## KSe (P-62m), Rb substituting for K (site 1 of 2), 1 in 18
WC results
remark: doubtful: it includes the strain energy of another functional's geometry
energy of substitution: 0.01 eV

## Ba2MgAl2As4 (P-1), Na substituting for Mg, 1 in 4
r²SCAN+D3(BJ)-ATM results
energy of substitution: 0.68 eV

## Mg$_2$Ge (No. 157), point defect Li$_{Mg}$ (4-fold site), 1 in 18
DFT (LDA) results
remark: doubtful: it includes the strain energy of another functional's geometry
energy of substitution: -0.24 eV

## D022 Al$_3$Ta, point defect Re$_{Ta}$, 1 in 9
OFR2 results
remark: doubtful: it includes the strain energy of another functional's geometry
energy of substitution: 0.89 eV